Crystal; Symmetry; System; Functional; Remark; Result
Cl_i in a-In-Ga-Zn-O (In:Ga:Zn = 3:2:1); -; site average; DD-PBE0 + transition-state theory with r2SCAN prefactors; "a learned potential made the glass; not checked against measurements; a lower hop is often missed; one hop doesn't show how mobile it is"; "log₁₀ of the minimum-barrier Cl site-to-site hop rate (per s), charge -1, at 100 °C -5.1; log₁₀ of the minimum-barrier Cl site-to-site hop rate (per s), charge -1, at 250 °C 0.0; log₁₀ of the minimum-barrier Cl site-to-site hop rate (per s), charge -1, at 400 °C 2.8"
H_i near the interfaces of the ZrO2/SiO2/Si(001) stack; -; 0.4 Å into the amorphous ZrO2 from interface 2, the first interface of SiO2 with ZrO2, bonded to 1 O at charge +1, bonded to 2 Zr at charge -1, Fermi level at the VBM of Si, against H2 molecules; HSE06; "one site in one model; the H stays a proton, with its electrons on the stack's own atoms; not checked against measurements"; formation energy, charge state 0 1.20 eV
atomic B on the Mo(111) surface; -; 1.9 B atoms/nm², most stable site; rev-vdW-DF2; -; "largest atomic displacement in the host lattice 0.25 Å; host-lattice strain energy 0.38 eV"
amorphous InGaZnO4 generated with a cooling rate of 270 K/ps; -; "O atom (of a hydroxyl; neighbours Zn at 2.04 Å (which has 6 O), Zn at 2.06 Å (4 O), In at 2.24 Å (6 O); H at 0.975 Å; 0.98 Å from the defect) at interstitial H (charge +1; as a hydroxyl; nearest metals Zn at 2.4 Å, Zn at 2.5 Å, Ga at 2.6 Å, In at 2.8 Å and Zn at 2.8 Å)"; r2SCAN with half a core hole; "such values missed their lab check; a learned potential made the glass; includes a lasting rearrangement of the glass"; "chemical shift of the O K absorption edge onset vs. the same atom with the defect absent 2.30 eV; centre-of-gravity shift of the O K-edge absorption spectrum with respect to the same atom in the defect-free cell 1.38 eV"
bare p(2×2)-reconstructed Si0.5Ge0.5(100) with buckled dimers; -; "etch step (*Ge)(*GeBr)(*Si)SiBr → (*Ge)(*Si)SiBr2 + *Ge (Br moving from its neighbour; once the site has reacted with 1 Br2), 1.22 nm² surface cell"; RPBE//r2SCAN+rVV10; "not checked against measurements; one random arrangement of the alloy; other bonds change too"; reaction energy (to the product, at the best site found) 2.38 eV
single Al adatom at a B-type step on Al(111) with Ta in every other edge site; -; -; r2SCAN+rVV10; "this method missed its lab check on metal adatoms; the added element's arrangement is assumed; one such structure, met by chance"; free-atom-referenced adsorption energy once the atom has entered or restructured the surface -3.957 eV
amorphous In-Ga mixed oxide with a molar In-to-Ga ratio of 1:2; -; "Ga atom (bonded to 4 O; 2.64 Å from the defect) at interstitial H (charge -1; as H on metal; nearest metals In at 1.8 Å, In at 1.9 Å, Ga at 2.6 Å, Ga at 3.0 Å and Ga at 3.1 Å)"; HSE06 on r2SCAN geometries; "such values missed their lab check; a learned potential made the glass; usually not the lowest form at this charge; includes a lasting rearrangement of the glass"; ⁷¹Ga C_Q 19.6 MHz
zincite (ZnO); -; O-site N neighboring Zn-site Na (N_O–Na_Zn), charge +4, C1 symmetry, local vibrational mode: the 4th highest of 5 found about its light atoms, mostly of atoms other than the defect's N, in a phonon gap; r²SCAN; "its lab check passed, but had no case like this; further local modes may be missing"; harmonic wavenumber shift Δν for ¹⁵N-for-¹⁴N substitution at the defect's nitrogen atom -1.0 cm^-1
α-quartz GeO2; P3_121; O-site S (S_O), total spin moment of 0 μB in the +2 charge state and 1 μB in the +1 charge state, with a metastable structure in the +2 charge state; r²SCAN; "the same atoms are lower as another defect; other motions may carry the capture; the carrier changes its orbital on the way; one vibration describes it poorly; from an extrapolated curve; such barriers missed their lab check, and real ones can be far lower"; Marcus barrier for electron capture in charge state +2 0.33 eV
monoclinic BiSbTe3; P2/m; Bi-site Rh (Rh_Bi), alloy with ordered site occupancies; HSE06; this method missed its lab check; only stable charge state q 0.00 e
Ir(111) (clean); -; band of the symmetric C-H stretch of CH2 bonded to C and Ir (one mode per cell) at the reacting site after the step Ru(EtCp)2 → C14H17Ru* + H* (Ru(EtCp)2 dissociates at a C-H bond of an ethyl's CH3), cell area 1.0 nm²; PBEsol; the product may have lower forms; average length of the stretching bonds 1.107 Å
the reaction Ni(CH2CHCH2)2* → Ni(CH2CHCH2)(CH2CHCH)* + H* on Al/Ni-terminated NiAl(110) precovered with 2.1 CH2CHCH2 per nm²; -; 0.94 nm² cell; harmonic transition-state theory on RPBE//rev-vdW-DF2; "any barrier to entering the layer is left out; may be too fast, as any rise to the separated fragments isn't counted"; log10(s_r) at 300 °C, with s_r the reactive sticking coefficient without blocking by the layer -17.1